{"formula": "the reaction Mo(NH)Br* → Mo(NH)* + Br* on Mo/N-terminated β-Mo2N(001)", "xc": "harmonic transition-state theory on RPBE//rev-vdW-DF2", "remark": "the program warned about an electronic state; the saddle has no imaginary mode on a rigid slab", "log10 kb (s⁻¹ per site, unit coverages) at 300 °C": 11.8}
{"formula": "reaction Al(CH3)2* + CuCl* → Al(CH3)2Cl* + Cu* on Cu(111)", "xc": "harmonic transition-state theory on optB88-vdW//rev-vdW-DF2", "remark": "the same calculation in rev-vdW-DF2 missed its lab check on barriers; the path may rise further; only an estimate, as no saddle converged", "log10 kb (s⁻¹ per site, unit coverages) at 300 °C": 12.3}
{"formula": "surface reaction Al(acac)(CH3)2(ads) → Al(CH3)2(ads) + acac(ads) on IrAl(110) with Al/Ir termination", "case": "acac: acetylacetonate", "xc": "harmonic transition-state theory on r2SCAN+rVV10//rev-vdW-DF2", "remark": "the same calculation in rev-vdW-DF2 missed its lab check on barriers; the saddle has no imaginary mode on a rigid slab; the barrier may be far too high, as the path may not begin at the reactant's lowest pose; DFT didn't follow the whole path", "log10 kb (s⁻¹ per site, unit coverages) at 300 °C": 6.4, "log₁₀ of the surface reaction probability per collision from the gas phase at 300 °C": -0.1}
{"formula": "the reaction SiCl3N(C(CH3)(NCH3))(CH3)* → Me-amd* + SiCl3* on Si-terminated MnP-type RhSi(011) (axes b < a < c)", "case": "Me-amd: N,N'-dimethylacetamidinate", "xc": "harmonic transition-state theory on r2SCAN+rVV10//rev-vdW-DF2", "remark": "the same calculation in rev-vdW-DF2 missed its lab check on barriers; a lower path, on which other bonds change too, may exist; only an estimate, as no saddle converged", "log10 kb (s⁻¹ per site, unit coverages) at 300 °C": -10.0, "log₁₀ of the surface reaction probability per collision from the gas phase at 300 °C": -5.8}
{"formula": "the reaction SiI3N(CH3)2* → SiI2N(CH3)2* + I* on Si-terminated TaSi2(10-12)", "xc": "harmonic transition-state theory on r2SCAN+rVV10//rev-vdW-DF2", "remark": "the same calculation in rev-vdW-DF2 missed its lab check on barriers; the surface itself rearranges", "log10 kb (s⁻¹ per site, unit coverages) at 300 °C": -5.7}
{"formula": "the reaction RuF5* + BH2* → RuF4* + BH2F* on Ru(0001)", "xc": "harmonic transition-state theory on optB88-vdW//rev-vdW-DF2", "remark": "the same calculation in rev-vdW-DF2 missed its lab check on barriers; a bond is so stretched that an adsorbate may be little more than its pieces; further bonds break past the saddle", "log10 kb (s⁻¹ per site, unit coverages) at 300 °C": -4.2}
{"formula": "Si3H8* → SiH3SiHSiH3* + H* on Si-terminated CoSi2(111) with 16.1 Si/nm² preadsorbed", "case": "1.12 nm² surface supercell", "xc": "harmonic transition-state theory on RPBE//rev-vdW-DF2", "log10 kb (s⁻¹ per site, unit coverages) at 300 °C": 0.3, "log₁₀ of the surface reaction probability per collision from the gas phase at 300 °C": -12.0}
{"formula": "*CH3NH2 → *CH2NH2 + *H on NbSi2(10-12) (Si-terminated)", "xc": "harmonic transition-state theory on optB88-vdW//rev-vdW-DF2", "remark": "the same calculation in rev-vdW-DF2 missed its lab check on barriers", "log10 kb (s⁻¹ per site, unit coverages) at 300 °C": -1.5, "log₁₀ of the surface reaction probability per collision from the gas phase at 300 °C": -7.2}
{"formula": "reaction MoH(Cp)* → MoH* + (Cp)* on Si-terminated tetragonal MoSi2(112)", "xc": "harmonic transition-state theory on r2SCAN+rVV10//rev-vdW-DF2", "remark": "the same calculation in rev-vdW-DF2 missed its lab check on barriers; the surface itself rearranges; no saddle, and the path may rise further", "log10 kb (s⁻¹ per site, unit coverages) at 300 °C": 12.6}
{"formula": "the reaction MoO2* → MoO* + O* on Mo(110) precovered with 10.7 O per nm²", "case": "1.12 nm² cell", "xc": "harmonic transition-state theory on r2SCAN+rVV10//rev-vdW-DF2", "remark": "the same calculation in rev-vdW-DF2 missed its lab check on clean surfaces' barriers; the layer rearranges into a higher form than its reference, and a lower one may exist; an adsorbed state may be short-lived; the layer has a lower arrangement that the search missed; the barrier may be too high, as the path starts above the reactants' lowest state; the saddle has no imaginary mode on a rigid slab; the barrier may be too low, as DFT didn't follow the whole path", "log10 kb (s⁻¹ per site, unit coverages) at 300 °C": -1.2}
{"formula": "step in which adsorbed MoOCl4 and adsorbed SiH3 react to give adsorbed MoOCl3 and adsorbed SiH3Cl on Si-terminated Mo5Si3(110)", "xc": "harmonic transition-state theory on rev-vdW-DF2", "remark": "this method missed its lab check on barriers; a bond is so stretched that an adsorbate may be little more than its pieces; further bonds break past the saddle", "log10 kb (s⁻¹ per site, unit coverages) at 300 °C": -4.9}
{"formula": "dissociation of adsorbed NH into adsorbed H and N on Rh(111) with 4.0 preadsorbed C atoms per nm²", "case": "1.01 nm² surface supercell", "xc": "harmonic transition-state theory on r2SCAN+rVV10//rev-vdW-DF2", "remark": "the same calculation in rev-vdW-DF2 missed its lab check on clean surfaces' barriers; the slab's lower magnetic state isn't used", "log10 kb (s⁻¹ per site, unit coverages) at 300 °C": 5.3}
{"formula": "SiCl3CH3(ads) → SiCl2CH3(ads) + Cl(ads) on TiSi(210) (Si termination, b < c < a setting)", "xc": "harmonic transition-state theory on RPBE//rev-vdW-DF2", "log10 kb (s⁻¹ per site, unit coverages) at 300 °C": -0.2, "log₁₀ of the surface reaction probability per collision from the gas phase at 300 °C": -10.8}
{"formula": "the reaction C2H6* → 2 CH3* on Ir(111)", "xc": "harmonic transition-state theory on RPBE//rev-vdW-DF2", "remark": "only an estimate, as no saddle converged", "log10 kb (s⁻¹ per site, unit coverages) at 300 °C": -6.0, "log₁₀ of the surface reaction probability per collision from the gas phase at 300 °C": -24.6}
{"formula": "reaction of adsorbed Al(C2H5)3Cl with adsorbed Ti(CH3)Cl2 to give adsorbed Al(C2H5)2Cl and adsorbed Ti(C2H5)(CH3)Cl2 on Al-terminated γ-TiAl(110)", "xc": "harmonic transition-state theory on r2SCAN+rVV10//rev-vdW-DF2", "remark": "the same calculation in rev-vdW-DF2 missed its lab check on barriers; the slab's lower magnetic state isn't used", "log10 kb (s⁻¹ per site, unit coverages) at 300 °C": 2.0}
{"formula": "CH3C(C)CH(a) → CH3CCH(a) + C(a), Al3Sc(111), Al/Sc termination", "xc": "harmonic transition-state theory on optB88-vdW//rev-vdW-DF2", "remark": "the same calculation in rev-vdW-DF2 missed its lab check on barriers; an adsorbed atom has sunk below the surface", "log10 kb (s⁻¹ per site, unit coverages) at 300 °C": -0.3}